We ran DFT-r2SCAN on AlN [P63mc, no. 186] (wurtzite-type, stretched along [2-1-13] with transverse and shear stresses relaxed to zero) and found that its volume change (at 26.2% tensile strain) is 9.0 %.
We ran DFT (LDA) on titanium-doped o-HfO2 (Pbcn), dopant content 37.5% of cation sites (zero pressure, one Hf20Ti12O64 SQS) (remark: not checked against measurements) and found that its energy relative to the monoclinic phase is 96.1 meV per formula unit.
We ran ωB97M-V//ωB97X-D3(BJ) on gaseous HfF⁺ (cation of: hafnium monofluoride) (remark: spin-contaminated) and found that its ground-state spin multiplicity is 1.
When zirconium replacing titanium in TiN is calculated with DFT-PBEsol (remark: not checked against measurements), the isotropic principal value of the elastic dipole (positive if it expands the crystal) is 10.6 eV.
We ran scalar-relativistic Hartree-Fock on the K + Mn system (two neutral atoms in free space) (lowest state found, E(AB) − E(A) − E(B)) (remark: not checked against measurements) and found that its interaction energy (3 Å apart) is 0.631 eV and its interaction energy (3.25 Å apart) is 0.324 eV.
We ran r2SCAN+rVV10 on the band of the bend of CH bonded to two C and Hf (the 4th highest in wavenumber of 5 such; 5 modes per cell) at the reacting site after the step N-H* + Hf(MeCp)2Me(OMe) → N-Hf(MeCp)2(OMe)* + CH4 on β-Si3N4(0001) (NH2: 6.0 nm⁻², NH: 6.0 nm⁻²) (cell area 1.5 nm²) (remark: such values missed their lab check in r2SCAN+rVV10; the product may have lower forms) and found that its harmonic wavenumber of the band's lowest mode is 871 cm-1, its harmonic wavenumber of the band's highest mode is 965 cm-1, its harmonic wavenumber (as seen by a field normal to the surface) is 880 cm-1 and its harmonic wavenumber (as seen by a field parallel to the surface) is 896 cm-1.
We ran B2GP-PLYP-D3(BJ)//ωB97X-D3(BJ) on the gas-phase dissociative electron attachment e⁻ + Hguan → guan⁻ + H (parent molecule: N,N'-diisopropyl-N'',N''-dimethylguanidine, guan: the neutral radical of the N,N'-diisopropyl-2-dimethylamidoguanidinato ligand) (remark: not checked against measurements) and found that its thermochemical threshold energy at 0 K is 2.06 eV.
When the reaction NH2NH* → NH2N* + H* on Ir(111) is calculated with optB88-vdW//rev-vdW-DF2 (remark: the same calculation in rev-vdW-DF2 missed its lab check), the activation barrier from the adsorbed reactant is 1.28 eV.
We ran RPBE//rev-vdW-DF2 on the reaction CF2* → CF* + F* on Rh(111) (remark: not checked against measurements) and found that its reaction energy (each species adsorbed separately) is -0.57 eV.
We ran rev-vdW-DF2//r2SCAN+rVV10 on AlMe3 adsorbed on amorphous SiO2 with 4.1 OH per nm² (coverage 0.69 per nm², intact) (remark: the same calculation in r2SCAN+rVV10 missed its lab check; one small patch, and a learned potential made the glass; the surface is metastable, as it has a lower form; at best metastable, as a reacted form is lower in r2SCAN+rVV10) and found that its adsorption energy (against half a free Al2Me6 molecule) is -0.51 eV.
We ran ωB97X-D3(BJ) on gaseous BiI2⁺ (singlet, cation of: bismuth diiodide) and found that its harmonic wavenumber (mode 1 of 3 in ascending order) is 66 cm-1, its harmonic wavenumber (mode 2 of 3 in ascending order) is 226 cm-1 and its harmonic wavenumber (mode 3 of 3 in ascending order) is 227 cm-1.
We ran rev-vdW-DF2 on the surface reaction BH3_ads → BH2_ads + H_ads on Mo(110) with 10.7 × 10¹⁴ cm⁻² of preadsorbed O (surface cell area 1.12 nm²) (remark: this method missed its lab check on clean surfaces' barriers; the layer has a lower arrangement that the search missed; the barrier may be far too high, as the path may not begin at the reactant's lowest pose; the layer rearranges into a higher form than its reference, and a lower one may exist; the barrier may be too low, as DFT didn't follow the whole path; any barrier to entering the layer is left out) and found that its energy of the transition state relative to the gas-phase reactant is -1.28 eV.
We ran HSE06 on r2SCAN geometries on a Zn atom (neighbours O at 1.93, 1.97, 2.09 and 2.19 Å; H at 1.82 Å; nearest metal In at 2.95 Å; 1.82 Å from the defect) at interstitial H (charge -1; as H on metal; nearest metals Zn at 1.8 Å, In at 2.0 Å, In at 2.4 Å, Ga at 2.7 Å and Ga at 2.7 Å) in InGaZnO4 quenched into the amorphous state at 3 K ps⁻¹ (remark: such values missed their lab check; a learned potential made the glass; usually not the lowest form at this charge) and found that its quadrupole coupling C_Q of ⁶⁷Zn is -15.5 MHz and its field-gradient asymmetry η is 0.76.
When a Cl atom (bonded to 3 Co of the surface; one of 3 alike) of reacted Si2Cl6 (split into Cl3Si2 (on Co) and 3 × Cl (on Co)) on bare Co(0001) (coverage 1.19 per nm²) is calculated with PBEsol ΔSCF on r2SCAN+rVV10 geometries (remark: not checked against measurements; other products may be lower), the core-level Cl 2p3/2 binding-energy shift (relative to Cl bonded to Si in gaseous Si2Cl6, after adding the adsorbate-free surface's work function) is -2.74 eV.
We ran r2SCAN-D4//ωB97X-D3(BJ) on the gas-phase dissociative ionization e⁻ + Zr(MeCp)2Me(OMe) → Zr(MeCp)2Me + OCH3⁺ (rearranged) + 2 e⁻ (remark: not checked against measurements) and found that its thermochemical threshold energy at 0 K is 11.62 eV.
When antipolar o-Hf0.5Zr0.5O2 (Pbca) with 3.12% of cation sites occupied by Lu and 3.12% by Ta (zero pressure, one Hf15Zr15LuTaO64 SQS) is calculated with r2SCAN+rVV10, the effective coordination number of Lu is 6.9, the mean bond length of Lu is 2.230 Å, the effective coordination number of Hf is 6.8, the mean bond length of Hf is 2.136 Å, the effective coordination number of Zr is 6.8 and the mean bond length of Zr is 2.147 Å.
When an atomic C adlayer on the Si/Ti-terminated C54-TiSi2(131) surface (a < b < c) (surface cell area 1.11 nm²) is calculated with rev-vdW-DF2 (remark: the surface itself rearranges; at best metastable in rev-vdW-DF2), the work function (11.8 per nm²) is 4.96 eV and the mean Bader charge per adsorbate (11.8 per nm²) is -2.26 e.
We ran DFT-r2SCAN on CaPt2Ge2 [P4/nmm, no. 129] (r2SCAN-relaxed structure) and found that its mean Fermi velocity is 6.57 ×10⁵ m/s.
When an As dangling bond (backed by one As, one Ga and one In) near the interface of Al2O3 on As-terminated In0.5Ga0.5As(001) (1.3 Å into the In0.5Ga0.5As from interface 1, the upper As-terminated (001) face of In0.5Ga0.5As against Al2O3, total charge 0, reaction: As-H + H′2 → As-H′ + HH′) is calculated with DFT-r2SCAN (remark: one path at one site in one model; only H's modes are counted; not checked against measurements), the zero-point correction to the forward barrier (with hydrogen) is -0.103 eV, the zero-point correction to the forward barrier (with deuterium) is -0.073 eV, the zero-point correction to the reverse barrier (with hydrogen) is -0.063 eV, the zero-point correction to the reverse barrier (with deuterium) is -0.044 eV, the zero-point correction to the reaction energy (with hydrogen) is -0.040 eV and the zero-point correction to the reaction energy (with deuterium) is -0.028 eV.
We ran harmonic transition-state theory on optB88-vdW//rev-vdW-DF2 on the reaction Ru(Me-amd)(CO)2* → Ru(CO)2* + Me-amd* on Al-terminated RuAl(100) (Me-amd: N,N'-dimethylacetamidinate) (remark: the same calculation in rev-vdW-DF2 missed its lab check on barriers; no saddle, as the path falls straight to the products) and found that its log10 of the forward rate constant in s⁻¹ (200 °C) is 13.0, its log10 of the forward rate constant in s⁻¹ (300 °C) is 13.1, its log10 of the forward rate constant in s⁻¹ (400 °C) is 13.1 and its log10 of the backward rate constant in s⁻¹ (300 °C, per site at unit coverages) is 3.9.
When a surface Pd atom (bonded to 9 Pd, and to Mo of the adsorbate; level with the adsorbate-free surface's top heavy atom) beside the adsorbed product of the step MoO2Cl2 → MoO2Cl* + Cl* on bare (111)-oriented palladium surface (surface concentration Γ = 0.95 nm⁻²) is calculated with r2SCAN on r2SCAN+rVV10 geometries (remark: the product may have lower forms), the Bader charge of Pd (ground state) is -0.20 e and the Bader charge of Pd (with the core hole, counting its charge) is -0.02 e.
We ran HSE06 on r2SCAN geometries on a Ga atom (neighbours O at 1.83, 1.83, 1.86 and 1.93 Å; nearest metal In at 2.95 Å; 4.88 Å from the defect) at an O vacancy (charge +1; the missing O was bonded to 1 In, 1 Ga and 1 Zn; nearest metals In at 2.2 Å, Ga at 2.5 Å, Zn at 2.6 Å, Zn at 2.7 Å and In at 3.4 Å) in amorphous InGaZnO_x (In/Ga/Zn molar ratio 3/2/1) (remark: a learned potential made the glass; it may ionize in a larger cell; this form is never the stable one in HSE06) and found that its net s spin on the atom (in its PAW sphere) is 0.008 electrons, its net p spin on the atom (in its PAW sphere) is 0.003 electrons and its net d spin on the atom (in its PAW sphere) is 0.001 electrons.
When monoclinic Hf0.5Zr0.5O2 (P21/c) with Sc on 6.25% of its metal sites, 1.56% of its O sites vacant as charge compensation and an extra 3.12% vacant without it (zero pressure, one Hf15Zr15Sc2O61 SQS) is calculated with r2SCAN+rVV10, the mean Bader charge of Sc is 2.08 e, the mean Bader charge of Hf is 2.61 e, the mean Bader charge of Zr is 2.62 e and the mean Bader charge of O is -1.35 e.
We ran PBE0-D3(BJ)//ωB97X-D3(BJ) on the gas-phase dissociative ionization e⁻ + CrO2Me2 → Cr(O)Me2⁺ + O + 2 e⁻ (remark: not checked against measurements; the double hybrid and the other functionals disagree) and found that its thermochemical threshold energy at 0 K is 13.26 eV.